Computed values

At the r2SCAN+rVV10 with HSE06 band edges level, Si incorporated on the Zn sublattice in ordered Mg0.5Zn0.5Se in P-4m2 (ordered phase of the alloy) shows a no-phonon line energy for hole trapping by the defect in charge state 0 of 1.85 eV and a relaxation energy for hole capture in charge state 0 of 1.29 eV.
According to DD-RSH-CAM, Pd incorporated on the La sublattice in cubic La2O3 in Ia-3 (site 8a, first coordination shell 6 × O, average site–O distance 2.45 Å) has a no-phonon line energy for hole trapping by the defect in charge state -2 of 3.55 eV, a relaxation energy for hole capture in charge state -2 of 1.76 eV, a mean phonon energy of the q → q + 1 hole-capture transition with q = -2 of 42 meV, a classical barrier ΔEb for non-radiative hole capture in the -2 charge state of 0.46 eV, a luminescence peak if a centre of charge -2 captures a hole radiatively of 1.80 eV and an emission bandwidth at 300 K for hole capture by a center of charge -2 of 0.78 eV.
According to DFT-HSE06, interstitial Pd in MgZn7Se8 in F-43m (an ordered alloy) (remark: a lower state may be missing; this method missed its lab check on levels) has a zero-phonon line energy E_ZPL for capture of an electron by the defect with charge +1 of 1.68 eV, a dFC (electron capture, initial charge state +1) of 0.53 eV, an emission maximum assuming radiative electron capture by a center of charge +1 of 1.15 eV and an emission FWHM at 300 K for electron capture in charge state +1 of 0.40 eV.
At the DD-RSH-CAM level, an interstitial Mo atom in ordered In0.25Al0.75As in P-43m (ordered phase of the alloy) (remark: a lower state may be missing; this method missed its lab check on levels) shows a no-phonon line energy for hole trapping by the defect in charge state 0 of 1.16 eV, a relaxation energy for hole capture in charge state 0 of 0.17 eV, a mean phonon energy of the q → q + 1 hole-capture transition with q = 0 of 34 meV, a lower bound on the HR factor for hole capture at charge 0 of 4.9, a classical barrier ΔEb for non-radiative hole capture in the 0 charge state of 1.45 eV and a luminescence peak if a centre of charge 0 captures a hole radiatively of 0.99 eV.
At the r2SCAN with HSE06 band edges level, Au incorporated on the Nb sublattice in ferroelectric LiNbO3 shows a no-phonon line energy for hole trapping by the defect in charge state -2 of 2.69 eV, a relaxation energy for hole capture in charge state -2 of 0.94 eV, a mean phonon energy of the q → q + 1 hole-capture transition with q = -2 of 73 meV, a lower bound on the HR factor for hole capture at charge -2 of 12.8, a classical barrier ΔEb for non-radiative hole capture in the -2 charge state of 0.81 eV and an emission bandwidth at 300 K for hole capture by a center of charge -2 of 0.66 eV.